HSE06 gives the (010) face of Sc5MoN6 (C2/m, #12) (thickness t = 4.7 Å) a density of states within about 0.2 eV of the Fermi level of 0.352 states/eV per atom.
LDA gives Pb substituting for Sn in SnSbAs2 (R3m) (1 in 7) a density of states within about 0.4 eV of the Fermi level of 0.385 states/eV per atom.
SCAN+rVV10 gives the (100) face of TiCoPtGa (I-4m2, #119) (thickness t = 9.6 Å) a calculated band gap of 0.0 eV.
r²SCAN+rVV10 predicts that Sb6STe8 (Cm, #8) has a mean electron mass of 0.30 electron masses.
r²SCAN gives the (10-10) face of CrRhAs (P-62m, #189) (thickness t = 22.1 Å) (remark: not the ground state) a net moment of 1.3 μB per atom.
LDA predicts that substitutional silicon on the gallium site in In3GaAl4P8 (P3m1, #156) (1 out of 4) (remark: doubtful) has a net spin moment of the cell of 0.340 μB and a largest spin moment on one atom of 0.095 μB.
LDA predicts that the (010) surface of In2B2PAs3 (Cm) (3.7 Å film) has a calculated band gap of 1.2 eV.
r²SCAN gives Sc4ZrAg3 (P4/mmm, #123) a lattice constant a of 3.317 Å and a lattice constant c of 15.21 Å.